{"compound": "iodine-doped 2H-MoTe2 (P63/mmc) at a doping level of 2.6×10²⁰ atoms/cm³ (1% Te-site substitution)", "system": "bulk layered structure, periodically repeated neutral impurities, r2SCAN+rVV10 lattice of the pure host, spin-orbit coupling not included", "method": "TASK on r2SCAN+rVV10 geometries", "remark": "the same calculation in HSE06 missed its lab check", "calculated change in the band gap (undoped host with as many electrons in jellium) [eV]": -0.003}